At the OFR2 level, TmPtP (P-6m2) shows a magnetic moment of 0.49 μB per atom.
According to PET-MAD-S 1.6 (machine-learned potential), Cu2InAlSe4 (Fmm2) has a cell volume per atom of 23.0 Å³ per atom.
At the SOGGA level, the Ti-Ru-Ir-Al compound Ti4RuIr7Al4 (C2/m, No. 12) (near configuration) (remark: doubtful: it includes the strain energy of another functional's geometry) shows an energy change ΔE on forming the pair from isolated defects of 0.016 eV.
According to r2SCAN+D3(BJ)-ATM, a (11-20) slab of Ca-Sc-Cu-Ga compound CaScCu2Ga2 (P-3m1, No. 164) (thickness t = 4.3 Å) has a work function Φ of 3.72 eV.
At the GAM level, the (10-10) surface of ScPt3Al2 (P63/mmc) (7.4 Å film) shows a density of electronic states g(E) within roughly 0.2 eV on either side of the Fermi level of 0.694 states/eV per atom.
According to r2SCAN, a substitutional zinc impurity at the titanium site (ZnTi) in beta-aluminum titanate (1 out of 6) has a lattice parameter along the a axis of 3.625 Å, a cell length b of 9.375 Å, a c lattice constant of 9.564 Å, a ⟨d⟩ from the doped site to its 6 NNs of 2.032 Å and a per-atom volume change ΔV/V_0 of 0.051 %.
At the SevenNet-l3i5 (machine-learned potential) level, a (010) slab of Mg-Ni-In compound MgNiIn (Pnma, No. 62) (thickness t = 4.3 Å) shows a surface formation energy of 0.70 J/m^2.
According to HSE06, Fe3CoPd4Mn4Ni4 (P2/m, No. 10) has a magnetic moment of 1.92 μB per atom.
At the r2SCAN level, Ni substituting for Pd in YPdGe2 (C2/m) (1 in 8) shows a ⟨d⟩ from the doped site to its 5 NNs of 2.393 Å.
At the PBEsol level, orthorhombic cadmium stannate shows a formation enthalpy of -1.39 eV/atom.
According to HSE12s, RhPdBi4 (P4/mmm) has a density of electronic states g(E) within roughly 0.2 eV on either side of the Fermi level of 0.380 states/eV per atom.
According to HSE06, a (11-20) slab of Gadox (gadolinium oxysulfide) (thickness t = 7.6 Å) has an ionization potential (IP) of 4.97 eV.